Co₃LaB₄O₁₂ [R32, No. 155] by GGA-PBEsol -> E_f -2.05 eV atom⁻¹
MoW₃Se₃Te₅ [Pm, No. 6] by r2SCAN+D3(BJ) -> E_f -0.31 eV atom⁻¹